When auricupride (Cu3Au) is calculated with DFT (r2SCAN), the spectral bandwidth of optical hyperbolicity is 0.00 eV, the C* value in CIELAB colour space is 10, the L* value is 84, the redness (a*) is 0.00, the b* is 10 and the minimum principal-axis plasma energy ħω_p,min is 7.59 eV.